[HSE06 at r2SCAN's lattice] 4H-SiC (space group P63mc), Ga on Si's site next to interstitial F, 4H polytype, charge 0, Cs symmetry: F–C bond length at the defect = 1.443 angstrom